Compound, Case, Functional, Remark, Result
gaseous V(SiH3)2, name: bis(silyl)vanadium, ωB97M-V//ωB97X-D3(BJ), not checked against measurements, adiabatic electron affinity E_ea 1.93 eV
gaseous O3, name: ozone, PBE0-D3(BJ)//ωB97X-D3(BJ), this method's mean absolute error is over its lab check's limit, adiabatic electron affinity E_ea 2.33 eV
gaseous HfMe4, name: tetramethylhafnium, ωB97M-V//ωB97X-D3(BJ), not checked against measurements; the ion is at best metastable, adiabatic electron affinity E_ea -0.31 eV; vertical detachment energy of the anion 0.53 eV
gaseous CH2OH, name: hydroxymethyl radical, B2GP-PLYP-D3(BJ)//ωB97X-D3(BJ), the ion is at best metastable, adiabatic electron affinity E_ea -0.32 eV
gaseous Al2Me6, name: trimethylaluminium dimer, B2GP-PLYP-D3(BJ)//ωB97X-D3(BJ), not checked against measurements, adiabatic EA with rearrangement of the anion 0.41 eV; vertical detachment energy of the rearranged negative ion 2.59 eV
gaseous Si(NEt2), name: (diethylamido)silicon, r2SCAN-D4//ωB97X-D3(BJ), not checked against measurements; a ground state's spin is unsure; more diffuse functions might bind the anion more, adiabatic electron affinity E_ea 0.30 eV; vertical detachment energy of the anion 0.36 eV
gaseous NbCl3(SMe), name: trichloro(methanethiolato)niobium, ωB97M-V//ωB97X-D3(BJ), not checked against measurements, adiabatic electron affinity E_ea 2.25 eV
gaseous AlH2(iBu), name: dihydrido(isobutyl)aluminium, CCSD(T)//ωB97X-D3(BJ), not checked against measurements, adiabatic electron affinity E_ea 0.27 eV; vertical detachment energy of the anion 0.90 eV
gaseous WEtF4, name: ethyltetrafluorotungsten, ωB97M-V//ωB97X-D3(BJ), not checked against measurements, adiabatic electron affinity E_ea 1.93 eV
gaseous SeH(vinyl), name: hydrido(vinyl)selenium, ωB97M-V//ωB97X-D3(BJ), not checked against measurements; the ion is at best metastable, adiabatic electron affinity E_ea -0.79 eV; vertical detachment energy of the anion 1.19 eV
gaseous 4-MeOC6H4NH2, name: 4-methoxyaniline, PBE0-D3(BJ)//ωB97X-D3(BJ), not checked against measurements; the ion is at best metastable, "EA (adiabatic, anion made up of loosely associated fragments) -0.57 eV; vertical photodetachment energy of the anion (loosely associated fragments) 2.32 eV"
gaseous [LiCl]2, name: lithium chloride dimer, r2SCAN-D4//ωB97X-D3(BJ), not checked against measurements; the ion is at best metastable, adiabatic EA with rearrangement of the anion 0.16 eV; vertical detachment energy of the rearranged negative ion 1.41 eV
gaseous dmap, name: 1-dimethylamino-2-propoxyl radical, PBE0-D3(BJ)//ωB97X-D3(BJ), this method's mean absolute error is over its lab check's limit, adiabatic electron affinity E_ea 1.62 eV
gaseous iPr-amd, "name: the neutral radical of the N,N'-diisopropylacetamidinato ligand", PBE0-D3(BJ)//ωB97X-D3(BJ), this method's mean absolute error is over its lab check's limit, adiabatic electron affinity E_ea 1.78 eV
gaseous SiFClBr2, name: dibromochlorofluorosilane, B2GP-PLYP-D3(BJ)//ωB97X-D3(BJ), not checked against measurements, adiabatic electron affinity E_ea 0.96 eV; vertical detachment energy of the anion 2.81 eV
gaseous GeH3(OMe), name: methoxygermane, B2GP-PLYP-D3(BJ)//ωB97X-D3(BJ), not checked against measurements; the ion is at best metastable, adiabatic electron affinity E_ea -0.76 eV; vertical detachment energy of the anion 1.05 eV